Calculated properties

CsICl6 [R-3] by DFT (PBEsol) -> median of the energy distribution of optical transitions 4.356 eV
HfSn4S4Se6 [P3m1] by rMGGAC -> median of the energy distribution of optical transitions 5.595 eV